DFT results

[ωB97M-V/C-PCM//B3LYP-D4 with no outer waters] formation of [Sn(C3H2O4)(OH)4]²⁻ and 2 H2O from [Sn(OH)6]²⁻ and C3H4O4 in aqueous solution, ligand, in any protonation state: malonate (remark: not checked against measurements, and ωB97M-V/SMD's mean absolute error on binding constants is 8.1 log units): log10 of the equilibrium constant at 25 °C = 20.0
[LC-ωPBE-D3(BJ)/SMD//B3LYP-D4 with no outer waters and a literature proton hydration energy] aqueous equilibrium [Hf(OH)2(H2O)6]²⁺ + NO3⁻ + H⁺ ⇌ [Hf(NO3)(OH)(H2O)5]²⁺ + 2 H2O, ligand, in any protonation state: nitrate (remark: not checked against measurements, and ωB97M-V/SMD's mean absolute error on binding constants is 8.1 log units): log10 of the equilibrium constant at 25 °C = 4.1
[PBE0-D3(BJ)/SMD//B3LYP-D4 with no outer waters and a literature proton hydration energy] the aqueous equilibrium [Hf(OH)4(H2O)2] + H2PO2⁻ + H⁺ ⇌ [Hf(H2PO2)(OH)3(H2O)2] + H2O, ligand, in any protonation state: hypophosphite (remark: not checked against measurements, and ωB97M-V/SMD's mean absolute error on binding constants is 8.1 log units): log10 of the equilibrium constant at 25 °C = 14.3
[ωB97M-V/C-PCM//B3LYP-D4 with no outer waters] ligand-exchange equilibrium [NbOF(OH)3(H2O)]⁻ + HF ⇌ [NbOF2(OH)2(H2O)]⁻ + H2O in water (remark: not checked against measurements, and ωB97M-V/SMD's mean absolute error on binding constants is 8.1 log units): log10 of the equilibrium constant at 25 °C = 10.4
[ωB97M-V/SMD//B3LYP-D4 with 12 explicit outer waters plus a DLPNO-CCSD(T) correction found without them] ligand-exchange equilibrium [CrO2F2(OH)]⁻ + HF ⇌ [CrO2F3]⁻ + H2O in water (remark: not checked against measurements, and ωB97M-V/SMD's mean absolute error on binding constants is 1.8 log units; a large T1 diagnostic): log10 of the equilibrium constant at 25 °C = 0.2
[r2SCAN-D4/SMD//B3LYP-D4 with 12 explicit outer waters] the aqueous equilibrium [As(OH)3] + C2H2O4 ⇌ [As(C2O4)(OH)(H2O)] + H2O, ligand, in any protonation state: oxalate (remark: not checked against measurements, and ωB97M-V/SMD's mean absolute error on binding constants is 1.8 log units; a structure keeps a stray imaginary mode): log10 of the equilibrium constant at 25 °C = -4.5
[ωB97M-V/SMD//B3LYP-D4 with 12 explicit outer waters] the aqueous equilibrium [Sb(OH)3] + C2H8O7P2 ⇌ [Sb(C2H6O7P2)(OH)(H2O)2], ligand, in any protonation state: 1-hydroxyethane-1,1-diphosphonate (remark: not checked against measurements, and ωB97M-V/SMD's mean absolute error on binding constants is 1.8 log units): log10 of the equilibrium constant at 25 °C = 6.7, standard Gibbs energy of reaction at 25 °C = -38.5 kJ/mol
[r2SCAN-D4/SMD//B3LYP-D4 with no outer waters and a literature proton hydration energy] the aqueous equilibrium [WO(OH)3(H2O)2] + Cl⁻ + H⁺ ⇌ [WOCl(OH)2(H2O)2] + H2O (remark: not checked against measurements, and ωB97M-V/SMD's mean absolute error on binding constants is 8.1 log units): log10 of the equilibrium constant at 25 °C = 10.1
[ωB97M-V/C-PCM//B3LYP-D4 with no outer waters and a literature proton hydration energy] [SbCl(OH)5]⁻(aq) + Cl⁻(aq) + H⁺(aq) ⇌ [SbCl2(OH)4]⁻(aq) + H2O (remark: not checked against measurements, and ωB97M-V/SMD's mean absolute error on binding constants is 8.1 log units): log10 of the equilibrium constant at 25 °C = 1.4
[ωB97M-V/SMD//B3LYP-D4 with no outer waters] aqueous complexation of [Ge(OH)4] by C2H2O4 to produce [Ge(C2O4)(OH)2(H2O)2], ligand, in any protonation state: oxalate (remark: not checked against measurements, and ωB97M-V/SMD's mean absolute error on binding constants is 8.1 log units): log10 of the equilibrium constant at 25 °C = -2.1, standard Gibbs energy of reaction at 25 °C = 12.1 kJ/mol
[DLPNO-CCSD(T)/CBS//B3LYP-D4 plus ωB97M-V/SMD solvation with no outer waters] reaction [MoO(O2)2(H2O)2] + H2O2 ⇌ [MoO(H2O2)(O2)2(H2O)] + H2O in aqueous solution, ligand, in any protonation state: peroxide (remark: not checked against measurements, and ωB97M-V/SMD's mean absolute error on binding constants is 8.1 log units): log10 of the equilibrium constant at 25 °C = -3.5
[r2SCAN-D4/SMD//B3LYP-D4 with 12 explicit outer waters] aqueous equilibrium [TiO2Cl(OH)]²⁻ + Cl⁻ + H2O + H⁺ ⇌ [TiOCl2(OH)2(H2O)]²⁻ (remark: not checked against measurements, and ωB97M-V/SMD's mean absolute error on binding constants is 1.8 log units; a species often fell apart among outer waters): log10 of the equilibrium constant at 25 °C = 3.7
[ωB97M-V/SMD//B3LYP-D4 with 12 explicit outer waters] reaction [TaO(OH)3(H2O)2] + C6H6O ⇌ [Ta(C6H5O)(OH)4(H2O)] + H2O in aqueous solution, ligand, in any protonation state: phenolate (remark: not checked against measurements, and ωB97M-V/SMD's mean absolute error on binding constants is 1.8 log units): log10 of the equilibrium constant at 25 °C = 2.5, standard Gibbs energy of reaction at 25 °C = -14.1 kJ/mol
[r2SCAN-D4/SMD//B3LYP-D4 with 12 explicit outer waters] [MoO2(PO4)(OH)(H2O)]²⁻(aq) + H3PO4(aq) ⇌ [MoO2(HPO4)(H2PO4)(OH)(H2O)]²⁻(aq), ligand, in any protonation state: phosphate (remark: not checked against measurements, and ωB97M-V/SMD's mean absolute error on binding constants is 1.8 log units): log10 of the equilibrium constant at 25 °C = 1.4
[r2SCAN-D4/SMD//B3LYP-D4 with 12 explicit outer waters] conversion of [SiF4(OH)2]²⁻ and HF to [SiF5(OH)]²⁻ and H2O in the aqueous phase (remark: not checked against measurements, and ωB97M-V/SMD's mean absolute error on binding constants is 1.8 log units): log10 of the equilibrium constant at 25 °C = 7.8
[ωB97M-V/C-PCM//B3LYP-D4 with no outer waters] binding of neutral C2H2O4 to [As(OH)3] in water yielding [As(C2O4)(OH)] and 2 H2O, ligand, in any protonation state: oxalate (remark: not checked against measurements, and ωB97M-V/SMD's mean absolute error on binding constants is 8.1 log units): log10 of the equilibrium constant at 25 °C = -2.6